## Ag3CuI4 [P-43m], +1.6% biaxial strain in the (110) plane
GGA-PBE results
volume: 34.6 Å^3/atom

## Sc6CdB2Sb [P4/mmm]
GGA-PBEsol results
volume: 19.6 Å^3/atom